intermetallic ZrIrPdAl (space group #216), substitutional Ti impurity at the Zr site, sublattice concentration 1/8 | GGA-PBEsol | DOS within ~0.4 eV of EF 0.581 states/eV per atom
BeTl2GeTe4 (space group I-42m), (001) surface, 6.5 Å film | r2SCAN+SOC (remark: doubtful: it includes the strain energy of another functional's geometry) | surface energy σ 0.49 J/m2
intermetallic PtCu (space group #141) | WC | DOS within ~0.2 eV of EF 0.878 states/eV per atom | Fermi velocity averaged over the Fermi surface 2.575 10⁵ m/s
LaNi2SnP (space group P4/nmm), (100) surface, 8.5 Å film | HSEsol (remark: doubtful: it includes the strain energy of another functional's geometry) | surface energy σ 1.24 J/m2